First-principles data

La5Rh3Ga2 (I213) by r²SCAN => La 5d orbital occupancy per atom 2.1, band center ε_5d − EF of occupied La states -2.10 eV, La 4f orbital occupancy per atom 0.2, band center ε_4f − EF of occupied La states -1.83 eV, Rh 4d orbital occupancy per atom 8.3, band center ε_4d − EF of occupied Rh states -2.74 eV